Simulation summary

With optB86b-vdW, we obtain for Sn4GaZnMn6 (P6/mmm) a magnetic moment of 1.1 μB per atom. With r²SCAN+D3(BJ), we obtain for HfSnO4 (I41/amd) a volume of 13 Å³ per atom. With HSE03, we obtain for Si3CSn2 (Imm2) (-0.75% (100) biaxial strain) a volume of 20 Å³ per atom. With DFT-PBEsol, we obtain for GaAg2Pd2 (Fmmm) a lattice constant a of 4.077 Å, a lattice constant b of 4.089 Å, a density of 10.88 g/cm³, a mean distance to the nearest neighbour of 2.685 Å and a mean distance from Ga to its 12 nearest neighbours of 2.682 Å. With DFT-PBEsol, we obtain for CsRb5Cl2Br4 (C2/m) a bulk modulus of 14 GPa. Calculations on ordered Co2NiAl2.5In0.5 (I4/mmm) with DFT-PBEsol yield a formation energy of -0.5 eV per atom. Calculations on Ga4N3P (P3m1) with DFT-r2SCAN yield a density of 5.484 g/cm³, a mean distance to the nearest neighbour of 1.994 Å, a lattice constant a of 3.336 Å, a lattice constant c of 11.05 Å and a mean distance from the P site to its 4 nearest neighbours of 2.247 Å. With DFT (LDA), we obtain for InNb2C (R-3m) a formation energy of -0.5 eV per atom.